At the r2SCAN+U level, Ac5 Mo2 O12 (C2/m, monoclinic) shows a nearest neighbours (Mo–O) of 1.95 Å and a nearest neighbours (Ac–O) of 2.52 Å.
According to DFT-r2SCAN, Ga1 O12 P2 S1 Ta1 (Cc, monoclinic) has a nearest neighbours (S–O) of 1.44 Å, a nearest neighbours (P–O) of 1.48 Å, a nearest neighbours (Ta–O) of 1.89 Å and a nearest neighbours (Ga–O) of 1.90 Å.
According to r2SCAN+U+rVV10, Co(H$_2$PO$_4$)$_2$·2H$_2$O (P2$_1$/c, monoclinic) has a nearest neighbours (H–O) of 0.99 Å, a nearest neighbours (P–O) of 1.51 Å and a nearest neighbours (Co–O) of 2.10 Å.
At the DFT-r2SCAN level, Cu2 Ge1 (I4/mmm, tetragonal) shows a nearest neighbours (Cu–Ge) of 2.49 Å.
According to r2SCAN+rVV10, Cl5 Nb1 S1 Tl2 (I4mm, tetragonal) has a nearest neighbours (Nb–S) of 2.20 Å, a nearest neighbours (Nb–Cl) of 2.40 Å and a nearest neighbours (Tl–Cl) of 3.40 Å.
At the DFT-r2SCAN level, In6 Mg3 Sn2 (P1, triclinic) shows a nearest neighbours (Mg–In) of 3.02 Å, a nearest neighbours (Mg–Sn) of 3.04 Å, a nearest neighbours (In–In) of 3.05 Å and a nearest neighbours (In–Sn) of 3.06 Å.
At the r2SCAN+U+rVV10 level, Br1 Cl2 Ti1 (Amm2, orthorhombic) shows a nearest neighbours (Ti–Cl) of 2.42 Å and a nearest neighbours (Ti–Br) of 2.57 Å.
At the r2SCAN+rVV10 level, C$_5$H$_9$N$_2$O$_4$P (P2$_1$, monoclinic) shows a nearest neighbours (H–O) of 1.01 Å, a nearest neighbours (H–N) of 1.02 Å, a nearest neighbours (C–H) of 1.08 Å, a nearest neighbours (C–N) of 1.33 Å and a nearest neighbours (P–O) of 1.51 Å.